formula & case & functional & remark & result \\
\hline
EtOH adsorbed on fluorinated wurtzite ZnO(0001), with 5.6 bridging F per nm² & coverage 0.92 per nm², intact & r2SCAN+rVV10 & the slab has an unscreened polarization field; a bond of the surface opens & slab deformation energy 0.79 eV; deformation energy of the adsorbate 0.12 eV; interaction term of the adsorption energy, with adsorbate and surface in their deformed geometries -2.32 eV; nonlocal correlation contribution to the adsorption energy (dispersion) -0.25 eV \\
N2O on clean GaAs(110) & coverage 0.74 per nm², intact & r2SCAN+rVV10 & at best metastable, as a reacted form is lower in r2SCAN+rVV10 & slab deformation energy 0.02 eV; deformation energy of the adsorbate 0.00 eV; interaction term of the adsorption energy, with adsorbate and surface in their deformed geometries -0.35 eV; nonlocal correlation contribution to the adsorption energy (dispersion) -0.14 eV; adsorption-induced change in zero-point energy 0.02 eV; highest-frequency harmonic mode of the adsorbate 2370 cm-1 \\
SiH2Cl2 adsorbed on bare Ag(111) & coverage 0.87 per nm², intact & r2SCAN+rVV10 & - & slab deformation energy 0.00 eV; deformation energy of the adsorbate 0.00 eV; interaction term of the adsorption energy, with adsorbate and surface in their deformed geometries -0.48 eV; nonlocal correlation contribution to the adsorption energy (dispersion) -0.32 eV; adsorption-induced change in zero-point energy 0.00 eV; highest-frequency harmonic mode of the adsorbate 2271 cm-1 \\
SiMe3(NHSiMe3) adsorbed on bare rutile TiO2(110) & coverage 0.87 per nm², intact & r2SCAN+rVV10 & - & slab deformation energy 0.36 eV; deformation energy of the adsorbate 0.55 eV; interaction term of the adsorption energy, with adsorbate and surface in their deformed geometries -2.29 eV; nonlocal correlation contribution to the adsorption energy (dispersion) -0.79 eV \\
acetic acid adsorbed on α-quartz SiO2(0001) with 9.7 F per nm² & coverage 0.70 per nm², intact & r2SCAN+rVV10 & - & slab deformation energy 0.18 eV; deformation energy of the adsorbate 0.01 eV; interaction term of the adsorption energy, with adsorbate and surface in their deformed geometries -0.65 eV; nonlocal correlation contribution to the adsorption energy (dispersion) -0.18 eV \\
HCOOH adsorbed on bare bixbyite-structured In2O3(111) & coverage 0.56 per nm², intact & r2SCAN+rVV10 & at best metastable, as a reacted form is lower in r2SCAN+rVV10; a bond of the surface opens & slab deformation energy 3.50 eV; deformation energy of the adsorbate 3.42 eV; interaction term of the adsorption energy, with adsorbate and surface in their deformed geometries -8.07 eV; nonlocal correlation contribution to the adsorption energy (dispersion) -0.24 eV; adsorption-induced change in zero-point energy 0.07 eV; highest-frequency harmonic mode of the adsorbate 3782 cm-1 \\
W(CO)6 adsorbed on bare Ti(0001) & coverage 0.84 per nm², intact & r2SCAN+rVV10 & may include a change of the slab's magnetic state; the slab's magnetism is unchecked; the slab's magnetism is probably much exaggerated & slab deformation energy 1.34 eV; deformation energy of the adsorbate 14.72 eV; interaction term of the adsorption energy, with adsorbate and surface in their deformed geometries -27.45 eV; nonlocal correlation contribution to the adsorption energy (dispersion) -1.00 eV \\
PH3 on clean α-Al2O3(1-102) & coverage 0.82 per nm², intact & r2SCAN+rVV10 & - & slab deformation energy 0.16 eV; deformation energy of the adsorbate 0.06 eV; interaction term of the adsorption energy, with adsorbate and surface in their deformed geometries -1.11 eV; nonlocal correlation contribution to the adsorption energy (dispersion) -0.19 eV; adsorption-induced change in zero-point energy 0.09 eV; highest-frequency harmonic mode of the adsorbate 2472 cm-1 \\
Hf(NEtMe)4 adsorbed on GaN(0001), with NH2 on three in four of the top Ga atoms and NH3 on the rest & coverage 0.95 per nm², intact & r2SCAN+rVV10 & the slab has an unscreened polarization field & slab deformation energy 0.01 eV; deformation energy of the adsorbate 0.11 eV; interaction term of the adsorption energy, with adsorbate and surface in their deformed geometries -0.96 eV; nonlocal correlation contribution to the adsorption energy (dispersion) -0.72 eV \\
Ta(NtBu)(NEt2)3 adsorbed on Si0.5Ge0.5(100), with OH on each dimer's Si and H on its Ge, on alternate sides of the row & coverage 0.41 per nm², intact & r2SCAN+rVV10 & one random arrangement of the alloy & slab deformation energy 0.22 eV; deformation energy of the adsorbate 0.22 eV; interaction term of the adsorption energy, with adsorbate and surface in their deformed geometries -1.58 eV; nonlocal correlation contribution to the adsorption energy (dispersion) -0.71 eV \\
BCl3/AlN(10-10)-(NH2,H) with one NH2 on every top Al and one H on every top N & coverage 1.08 per nm², intact & r2SCAN+rVV10 & - & slab deformation energy 0.65 eV; deformation energy of the adsorbate 1.65 eV; interaction term of the adsorption energy, with adsorbate and surface in their deformed geometries -4.04 eV; nonlocal correlation contribution to the adsorption energy (dispersion) -0.38 eV; adsorption-induced change in zero-point energy 0.03 eV; highest-frequency harmonic mode of the adsorbate 936 cm-1 \\
hexafluorobutadiene adsorbed on amorphous HfO2 with 6.7 F per nm² & coverage 0.84 per nm², intact & r2SCAN+rVV10 & one small patch, and a learned potential made the glass; the surface is metastable, as it has a lower form & slab deformation energy 0.15 eV; deformation energy of the adsorbate 0.14 eV; interaction term of the adsorption energy, with adsorbate and surface in their deformed geometries -1.25 eV; nonlocal correlation contribution to the adsorption energy (dispersion) -0.42 eV \\
MoO2Cl2 on a Ge(100)-(2×1) slab whose dimers each hold one SH and one H, with all SH on the same side of the row & coverage 0.78 per nm², intact & r2SCAN+rVV10 & - & slab deformation energy 0.16 eV; deformation energy of the adsorbate 0.50 eV; interaction term of the adsorption energy, with adsorbate and surface in their deformed geometries -1.32 eV; nonlocal correlation contribution to the adsorption energy (dispersion) -0.40 eV; adsorption-induced change in zero-point energy 0.02 eV; highest-frequency harmonic mode of the adsorbate 1000 cm-1 \\
OH on clean TaC(100) & coverage 0.78 per nm², intact & r2SCAN+rVV10 & - & slab deformation energy 0.85 eV; deformation energy of the adsorbate 0.01 eV; interaction term of the adsorption energy, with adsorbate and surface in their deformed geometries -4.98 eV; nonlocal correlation contribution to the adsorption energy (dispersion) -0.08 eV; adsorption-induced change in zero-point energy 0.11 eV; highest-frequency harmonic mode of the adsorbate 3864 cm-1 \\
hexafluorobutadiene adsorbed on bare In0.5Ga0.5As(110) & coverage 0.69 per nm², intact & r2SCAN+rVV10 & the alloy is an ordered stand-in & slab deformation energy 1.12 eV; deformation energy of the adsorbate 4.13 eV; interaction term of the adsorption energy, with adsorbate and surface in their deformed geometries -6.51 eV; nonlocal correlation contribution to the adsorption energy (dispersion) -0.42 eV \\